Calculated properties

MnFe4Sb12 (space group Im-3) / r2SCAN meta-GGA / mass per unit volume: 7.46 g/cm3 / ΔE vs. competing phases: 132 meV atom⁻¹ / E_coh: 2.97 eV per atom / D(E_F): 0.24 per eV per atom
Y6ZrTe7 (space group R-3) / r2SCAN+rVV10 / mass per unit volume: 6.34 g/cm3 / ΔE vs. competing phases: 119 meV atom⁻¹ / E_coh: 4.95 eV per atom / D(E_F): 0.58 per eV per atom
NiCu2Sn3 (space group P63/mcm) / r2SCAN meta-GGA / mass per unit volume: 8.32 g/cm3 / ΔE vs. competing phases: 9 meV atom⁻¹ / E_coh: 3.75 eV per atom / D(E_F): 0.34 per eV per atom
Cs2AgSbTe4 (space group Fddd) / r2SCAN+rVV10 / mass per unit volume: 4.91 g/cm3 / ΔE vs. competing phases: 119 meV atom⁻¹ / E_coh: 2.71 eV per atom
OsSiAsP (space group Pnma) / r2SCAN meta-GGA / mass per unit volume: 8.21 g/cm3 / ΔE vs. competing phases: 77 meV atom⁻¹ / E_coh: 5.09 eV per atom
roquesite (CuInS2) / r2SCAN+rVV10 / mass per unit volume: 4.81 g/cm3 / ΔE vs. competing phases: -33 meV atom⁻¹ / E_coh: 3.87 eV per atom; vs observed: density = 4.75 g/cm³ (chalcopyrite)
MgNiCu (space group Imma) / r2SCAN meta-GGA / mass per unit volume: 6.06 g/cm3 / ΔE vs. competing phases: 14 meV atom⁻¹ / E_coh: 3.55 eV per atom / D(E_F): 0.53 per eV per atom
Ir2Mo3O12 (space group P213) / r2SCAN+U / mass per unit volume: 4.82 g/cm3 / ΔE vs. competing phases: 72 meV atom⁻¹
PaOTe (space group P4/nmm) / r2SCAN meta-GGA / mass per unit volume: 8.90 g/cm3 / E_coh: 6.33 eV per atom / D(E_F): 0.355 per eV per atom
Ag2CuPO4 (space group P1), no spin / r2SCAN meta-GGA / mass per unit volume: 6.08 g/cm3 / E_coh: 4.29 eV per atom
CoSbTe2 (space group Immm) / r2SCAN+rVV10 / mass per unit volume: 7.23 g/cm3 / ΔE vs. competing phases: 142 meV atom⁻¹ / E_coh: 3.21 eV per atom / D(E_F): 0.29 per eV per atom
InTe (space group P63/mmc) / r2SCAN meta-GGA / mass per unit volume: 5.35 g/cm3 / E_coh: 2.81 eV per atom; vs observed: InTe (I4/mcm): density = 6.29 g/cm³ (298 K)
RbHf8Nb3N12 (space group P-6m2) / r2SCAN meta-GGA / mass per unit volume: 11.31 g/cm3 / ΔE vs. competing phases: 64 meV atom⁻¹ / E_coh: 6.97 eV per atom / D(E_F): 0.30 per eV per atom
LaCoGe (space group P4/nmm) / r2SCAN meta-GGA / mass per unit volume: 7.09 g/cm3 / ΔE vs. competing phases: 35 meV atom⁻¹ / E_coh: 4.78 eV per atom / D(E_F): 0.35 per eV per atom
AgAu6Sc7O14 (space group R-3) / r2SCAN meta-GGA / mass per unit volume: 7.86 g/cm3 / ΔE vs. competing phases: 10 meV atom⁻¹ / E_coh: 5.69 eV per atom
β-Y2Si2O7 (space group C2/m) / r2SCAN meta-GGA / mass per unit volume: 4.01 g/cm3 / ΔE vs. competing phases: -23 meV atom⁻¹ / E_coh: 6.91 eV per atom; vs observed: density = 4.02 g/cm³ (β, theoretical (X-ray) density)
Sc2Hf2N (space group P4/mmm) / r2SCAN meta-GGA / mass per unit volume: 8.27 g/cm3 / ΔE vs. competing phases: 186 meV atom⁻¹ / E_coh: 5.81 eV per atom / D(E_F): 1.16 per eV per atom
half-Heusler MnCoSb (space group F-43m) / r2SCAN meta-GGA / mass per unit volume: 7.83 g/cm3 / ΔE vs. competing phases: 50 meV atom⁻¹ / E_coh: 3.62 eV per atom / D(E_F): 0.68 per eV per atom
ZnAl6As4S4 (space group I-4m2) / r2SCAN+rVV10 / mass per unit volume: 3.27 g/cm3 / E_coh: 4.10 eV per atom
NbSi (space group Pnma) / r2SCAN meta-GGA / mass per unit volume: 6.54 g/cm3 / E_coh: 6.14 eV per atom / D(E_F): 0.538 per eV per atom
Ba3GeTe (space group Pnma) / r2SCAN+rVV10 / mass per unit volume: 4.54 g/cm3 / ΔE vs. competing phases: 151 meV atom⁻¹ / E_coh: 3.73 eV per atom / D(E_F): 0.05 per eV per atom
TaNiBe (space group Imma) / r2SCAN meta-GGA / mass per unit volume: 11.49 g/cm3 / E_coh: 5.75 eV per atom / D(E_F): 0.749 per eV per atom
FeAlB2As4O16 (space group I-4) / r2SCAN+U / mass per unit volume: 3.32 g/cm3
Pb2ZrO6 (space group P42/mnm) / r2SCAN meta-GGA / mass per unit volume: 8.12 g/cm3 / ΔE vs. competing phases: 46 meV atom⁻¹ / E_coh: 5.00 eV per atom